Formula  System  Theory  Remark  Result
decomposition of the PF adsorbate to F and P adatoms on silicon-terminated Mo3Si(110)  -  r²SCAN+rVV10//rev-vdW-DF2  the same calculation in rev-vdW-DF2 missed its lab check  energy barrier for the surface reaction from the adsorbed initial state 0.04 eV
reaction Ir(acac)(CO)2* → Ir(CH3C(O)CC(CH3)O)(CO)2* + H* on Ir(211)  acac: acetylacetonate  RPBE//rev-vdW-DF2  -  energy barrier for the surface reaction from the adsorbed initial state 0.93 eV; transition-state energy relative to the gas-phase reactant -1.04 eV
reaction Al(CH3CH(CH2)CH3)2(dmap)* → Al(CH3CH(CH2)CH3)(dmap)* + CH3CH(CH2)CH3* on Al/Ni-terminated NiAl(110)  dmap: 1-dimethylamino-2-propoxide  RPBE//rev-vdW-DF2  the reactant is unbound in this method, so this means little  energy barrier for the surface reaction from the adsorbed initial state 0.56 eV
MoOCl* → MoO* + Cl* on Mo(111)  -  optB88-vdW//rev-vdW-DF2  the same calculation in rev-vdW-DF2 missed its lab check  energy barrier for the surface reaction from the adsorbed initial state 0.34 eV
AlHCl* → AlCl* + H* on Ni(111)  -  rev-vdW-DF2  this method missed its lab check; the saddle is mainly another motion than the bond's breaking  energy barrier for the surface reaction from the adsorbed initial state 0.23 eV
SiHF2* → SiHF* + F* on the Ni/Si-terminated NiSi(010) surface (lattice parameters b < a < c)  -  RPBE//rev-vdW-DF2  -  energy barrier for the surface reaction from the adsorbed initial state 0.29 eV
decomposition of surface-bound CCHCHCO to surface-bound CCHCHC and O on Rh(111) already carrying 6.0 O adatoms per nm²  slab cell with a surface area of 1.01 nm²  r²SCAN+rVV10//rev-vdW-DF2  the same calculation in rev-vdW-DF2 missed its lab check on clean surfaces' barriers; the layer rearranges into a higher form than its reference, and a lower one may exist; the slab's lower magnetic state isn't used  energy barrier for the surface reaction from the adsorbed initial state 1.96 eV; reverse reaction barrier with respect to separately adsorbed products 1.75 eV; ΔETS relative to the clean surface (gas-phase reference for both) 1.18 eV
CH3C(CH3)NCCH* → CH3C(CH3)N* + CHC* on Co/Si-terminated CoSi(100)  -  rev-vdW-DF2  this method missed its lab check; the barrier may be too low, as DFT didn't follow the whole path  energy barrier for the surface reaction from the adsorbed initial state 0.71 eV; transition-state energy relative to the gas-phase reactant -1.93 eV
the reaction Ta(CH3)(NH2)Cl2* → Ta(NH2)Cl2* + CH3* on N-terminated ε-TaN(10-11)  -  optB88-vdW//rev-vdW-DF2  the same calculation in rev-vdW-DF2 missed its lab check; the barrier may be too low, as DFT didn't follow the whole path  energy barrier for the surface reaction from the adsorbed initial state 0.56 eV
surface reaction CH3CH* → CH2CH* + H* on the Si-terminated PtSi(011) surface (axes b < a < c)  -  r²SCAN+rVV10//rev-vdW-DF2  the same calculation in rev-vdW-DF2 missed its lab check  energy barrier for the surface reaction from the adsorbed initial state 0.37 eV
the reaction Al(N(CH3)2)2F* → Al(N(CH3)2)F* + N(CH3)2* on Al-terminated Al3Ti(110)  -  RPBE//rev-vdW-DF2  -  energy barrier for the surface reaction from the adsorbed initial state 0.90 eV; transition-state energy relative to the gas-phase reactant -0.52 eV
the reaction CH3C(O)2CHC(CH2)O* → CH3C(O)2CHC(CH)O* + H* on Ru(10-15)  -  r²SCAN+rVV10//rev-vdW-DF2  the same calculation in rev-vdW-DF2 missed its lab check  energy barrier for the surface reaction from the adsorbed initial state 1.11 eV